We ran r2SCAN on ZnIrCa (#74) and found that its bulk modulus B is 112 GPa.

When Ni₂LaP₂ (#139) is calculated with r2SCAN, the bulk modulus B is 102 GPa.

We ran r2SCAN on CuNi₄La (#187) and found that its bulk modulus B is 141 GPa.

We ran r2SCAN on Pb3Ga10GeO20 (C2/m) and found that its bulk modulus B is 111 GPa.

When AlGaPd₂Sr (#129) is calculated with r2SCAN, the bulk modulus B is 86 GPa.

When gadolinium pyrosilicate (Gd₂Si₂O₇) (#62) is calculated with r2SCAN, the bulk modulus B is 116 GPa.

When Mg3Co3Si8 (F-43m) is calculated with r2SCAN, the bulk modulus B is 125 GPa.

When ScCuSrS₃ (#63) is calculated with r2SCAN, the bulk modulus B is 67 GPa.